Computed values

Task: estimate the LMBJ result for NbHf2ScO8 (No. 119).
Answer: calculated band gap 3.7 eV

Q: What does DFT (PBEsol) give for AuScBa2Se6 (No. 225)?
A: The calculated band gap is 0.0 eV.

Q: What does DFT (r2SCAN) give for CrNa3H6 (No. 12) (biaxially strained by -1% in the (001) plane)?
A: The max. atomic spin moment m_s is 2.978 μ_B, the median energy of optical excitations is 6.788 eV, the strain-induced change in total energy is 0.519 meV per atom and the mean in-plane stress σ_∥ (positive = tensile) is -0.698 GPa.

Task: estimate the hybrid DFT (HSE06) result for TiV2N (P4/nmm).
Answer: formation enthalpy -1.0 eV per atom

Task: estimate the rev-vdW-DF2 result for 3R-Nb2CS2 ([11-20] axis strained uniaxially by +0.8%).
Answer: calculated band gap 0.0 eV
In experiments on unstrained Nb2CS2 (MXene), the band gap is 0 eV (a metal, no gap).

Task: estimate the DFT (PBEsol) result for BiInSb2O8 (No. 82) (remark: doubtful).
Answer: hole eff. mass (directional harmonic avg.) 2.800 mₑ

Task: estimate the TM result for Sn7In2 (No. 162) (biaxially strained by +0.5% in the (0001) plane).
Answer: electronic DOS in a window of about ±0.2 eV centered on the Fermi energy 0.460 states/eV per atom

Q: What does DFT (r2SCAN) give for Cr3Sr2O5 (No. 65)?
A: The formation enthalpy is -2.3 eV per atom.

Q: What does SG4 give for LiZrNiIn (F-43m)?
A: The volume per atom is 15 Å^3/atom.

Task: estimate the PBE0 result for α-B (No. 166).
Answer: calculated lowest direct bandgap 3.127 eV
Experiment gives B (amorphous) a smallest direct gap of 2.08 eV (298 K, onset of direct absorption, tentative assignment, 0.37 um film, optical absorption).

Task: estimate the HSE06+D3 result for MgGeO3 (P21/m).
Answer: cell length a 5.521 Å, lattice constant b 2.974 Å, c 7.459 Å, density 3.967 g/cm^3, average nearest-neighbor distance 1.785 Å and conventional unit-cell parameter β 97.85 °
In experiments on MgGeO3 (ilmenite, R-3), the density is 4.97 g/cm³.

Task: estimate the DFT (PBEsol) result for MoTa7 (No. 139) (biaxially strained by +1% in the (001) plane).
Answer: electronic DOS in a window of about ±0.2 eV centered on the Fermi energy 1.180 states/eV per atom and mean in-plane stress σ_∥ (positive = tensile) 2.598 GPa

Task: estimate the hybrid DFT (HSE06) result for Ru3Ge (No. 221).
Answer: lowest q = 0 optical phonon frequency ν_opt (minus sign if imaginary) 95.04 1/cm

Task: estimate the hybrid DFT (HSE06) result for Cu2La2S5 (No. 84).
Answer: formation enthalpy -1.3 eV per atom

Q: What does MACE-MPA-0 (machine-learned potential) give for Fe5Co4Ni (P4/m)?
A: The bulk modulus is 199 GPa.

Q: What does DFT (LDA) give for Mo4AlSn (I422)?
A: The formation enthalpy is 0.3 eV per atom.

Q: What does DFT (PBEsol) give for NiGdP2 (No. 129)?
A: The formation enthalpy is -1.1 eV per atom.

Q: What does DFT (PBEsol) give for Al2Ga2InP5 (No. 20) (remark: doubtful: it relaxed to a cell whose proportions differ from the given one's by over 8%)?
A: The hole eff. mass (directional harmonic avg.) is 0.288 mₑ and the energy relative to the I-4m2 ordering is -4.031 meV per atom.

Q: What does MACE-MPA-0 (machine-learned potential) give for Sc2S (No. 164) (remark: doubtful: it includes the strain energy of another functional's geometry)?
A: The formation enthalpy is -1.2 eV per atom.

Task: estimate the DFT (PBEsol) result for HgK2SiTe4 (No. 121).
Answer: isotropic shear modulus μ (Hill approximation) 8.82 GPa, Young's modulus (Voigt–Reuss–Hill average) 22.96 GPa, elastic tensor component C11 31.09 GPa, elastic tensor component C12 13.79 GPa and elastic tensor component C13 9.04 GPa

Task: estimate the vdW-DF-cx result for Zn2SiS4 (No. 122).
Answer: volume per atom 20 Å^3/atom

Q: What does PET-OMat-S (machine-learned potential) give for AgSbH6 (No. 123) (P4/mmm-type order, 67% pairs of dissimilar atoms)?
A: The volume per atom is 13 Å^3/atom.

Task: estimate the DFT (LDA) result for MoTl4S4 (No. 215) (remark: doubtful).
Answer: max. atomic spin moment m_s 0.000 μ_B

Task: estimate the PBEsol+SOC result for CoScBaO6 (No. 149).
Answer: electronic DOS in a window of about ±0.2 eV centered on the Fermi energy 0.625 states/eV per atom, max. atomic spin moment m_s 1.469 μ_B and largest single-atom μ_orb (magnitude) 0.030 μ_B